DFT results

When Zr3PdO (Cmcm, #63) is calculated with r²SCAN, the C44 is 49.0 GPa, the C55 is 79.6 GPa and the C66 is 66.6 GPa.
When C13H11BrN2O (P-1) is calculated with r²SCAN+rVV10, the C44 is 4.3 GPa, the C55 is 3.5 GPa, the C66 is 7.2 GPa, the C14 is 0.5 GPa, the C15 is 1.1 GPa and the C16 is -0.4 GPa.
When CaCoP2O7 (P-1, #2) is calculated with r²SCAN+U, the C44 is 44.4 GPa, the C55 is 60.9 GPa, the C66 is 45.8 GPa, the C14 is 3.2 GPa, the C15 is -14.9 GPa and the C16 is -0.7 GPa.
We ran r²SCAN on CeZnGa (P63/mmc, #194) and found that its C11 is 154 GPa, its C12 is 29.4 GPa, its C13 is 38.7 GPa, its C33 is 71.8 GPa and its C44 is 56.9 GPa.
When La2Ni2Ge (C2/c, #15) is calculated with r²SCAN, the C46 is 1.6 GPa.
We ran r²SCAN+U on SrAg2MnV2O8 (C2/c, #15) and found that its C46 is 4.5 GPa.
When hafnium digermanide (Fddd, #70) is calculated with r²SCAN, the C44 is 62.3 GPa, the C55 is 85.5 GPa and the C66 is 92.6 GPa.
We ran r²SCAN on Y5Co5Ga (Cmcm, #63) and found that its C44 is 29.2 GPa, its C55 is 28.6 GPa and its C66 is 31.9 GPa.
We ran r²SCAN on La4ZnSn3 (Pmm2, #25) and found that its C11 is 93.5 GPa, its C12 is 44.8 GPa, its C13 is 26.7 GPa, its C22 is 83.5 GPa, its C23 is 35.5 GPa and its C33 is 107 GPa.
We ran r²SCAN on Ag6InSb (Pmm2) and found that its C44 is 20.6 GPa, its C55 is 29.9 GPa and its C66 is 31.0 GPa.
When Tutton salt Cs2Mg(SO4)2·6H2O is calculated with r²SCAN, the C44 is 8.6 GPa, the C55 is 13.4 GPa, the C66 is 5.2 GPa, the C15 is -5.5 GPa, the C25 is 1.5 GPa and the C35 is -3.8 GPa.
When PbGeS3 (P21/c, #14) is calculated with r²SCAN+rVV10, the C46 is -1.7 GPa.
We ran r²SCAN+rVV10 on C2H8Li2N10O3 (P-1, #2) and found that its C45 is -5.2 GPa, its C46 is 0.5 GPa and its C56 is 1.2 GPa.
When Sc4RhPt2Ag (R-3m, #166) is calculated with r²SCAN, the C11 is 200 GPa, the C12 is 104 GPa, the C13 is 97.3 GPa, the C33 is 198 GPa, the C44 is 47.7 GPa and the C14 is -5.7 GPa.
When Hf2Ni21B6 (Fm-3m, #225) is calculated with r²SCAN, the C11 is 366 GPa, the C12 is 186 GPa and the C44 is 96.2 GPa.
We ran r²SCAN on strontium zinc oxide (Pna21, #33) and found that its C11 is 117 GPa, its C12 is 87.2 GPa, its C13 is 71.0 GPa, its C22 is 106 GPa, its C23 is 84.4 GPa and its C33 is 110 GPa.